Calculated properties

crystal & symmetry & system & theory & remark & result \\
\hline
Ti6TaV7S26 & #147 & - & DFT-r2SCAN & - & ρ 3.62 g cm⁻³; energy above the convex hull of competing phases 35 meV/atom; cohesive energy 4.92 eV/atom \\
Rb4Sc14Se14S7 & #146 & - & DFT-r2SCAN & - & shear modulus μ 22 GPa; Young's modulus 56 GPa \\
Mn4Ge3Si & R3 & - & DFT-r2SCAN & the magnetic order is undecided & net magnetization 1.14 μB per atom \\
Li2Hf2Ti2O9 & #165 & - & DFT-r2SCAN & - & ρ 5.95 g cm⁻³; energy above the convex hull of competing phases 76 meV/atom; cohesive energy 6.65 eV/atom \\
CsBO2 & #166 & - & r2SCAN+rVV10 & - & net magnetization 0.00 μB per atom \\
NaAg2Mg2Ga3S8 & P-4 & - & derived from HSE06, and from the study of doping limits (r2SCAN, against HSE06's band edges) & - & energy span from the hole-doping limit to the electron-doping limit 0.91 eV \\
Ta3O2 & #39 & - & r2SCAN+rVV10 & - & theoretical band gap E_g 0.00 eV \\
Sm2O3 & P-3m1 & - & DFT-r2SCAN & 4f moments left out & net magnetization 0.00 μB per atom \\
V6WSe10S4 & #146 & - & r2SCAN+rVV10 & the magnetic order is undecided & net magnetization 0.28 μB per atom \\
Sc2AsS & P63/mmc & - & DFT-r2SCAN & - & ρ 4.21 g cm⁻³; energy above the convex hull of competing phases 35 meV/atom; cohesive energy 5.31 eV/atom; D(E_F) 0.47 per eV per atom \\
Na3BN2 & #14 & - & DFT-HSE06 & - & theoretical E_g^dir 3.05 eV \\
InN & P63mc & (11-21) surface & r2SCAN+rVV10 & - & surface formation energy 1.95 J/m^2 \\